Calculated properties

| Compound | System | Method | Remark | Result |
|---|---|---|---|---|
| a 2-atom Pt cluster on bare TiN(100) | lowest form found, unreacted with the surface | RPBE | the same calculation in r2SCAN+rVV10 missed its lab check | E_b = [n E_adatom/slab − E_cluster/slab − (n − 1) E_slab]/n 0.22 eV; reaction energy for cluster(N) → cluster(N−1) + isolated adatom, all adsorbed 0.44 eV; energy per metal atom referenced to the bulk phase of the metal 1.17 eV; average binding energy per atom of the supported cluster, free-atom reference (positive = bound) 3.65 eV |
| 3-atom Rh cluster on CH₃-terminated Si(111), with one CH₃ per top-layer Si atom | lowest form found, unreacted with the surface | GGA-PBEsol | the same calculation in r2SCAN+rVV10 missed its lab check; may include a change of the surface itself; an atom lies within the surface; includes the cost of raising sunken adatoms to the surface | E_b = [n E_adatom/slab − E_cluster/slab − (n − 1) E_slab]/n -2.53 eV |
| a 2-atom W cluster on α-cristobalite SiO2(101) with 4.9 Cl per nm² | lowest form found, unreacted with the surface | r²SCAN+rVV10 | this method missed its lab check; rests on an intact structure that is metastable against reacting with the surface | E_b = [n E_adatom/slab − E_cluster/slab − (n − 1) E_slab]/n 1.89 eV; reaction energy for cluster(N) → cluster(N−1) + isolated adatom, all adsorbed 3.78 eV; energy per metal atom referenced to the bulk phase of the metal 6.13 eV; average binding energy per atom of the supported cluster, free-atom reference (positive = bound) 2.23 eV |
| adsorbed platinum cluster of 5 atoms on clean distorted cubic TaN(100) | lowest form found, unreacted with the surface | GGA-PBEsol | the same calculation in r2SCAN+rVV10 missed its lab check; a soft, vacancy-free slab, unlike the real crystal | E_b = [n E_adatom/slab − E_cluster/slab − (n − 1) E_slab]/n 0.69 eV; energy per metal atom referenced to the bulk phase of the metal 0.56 eV |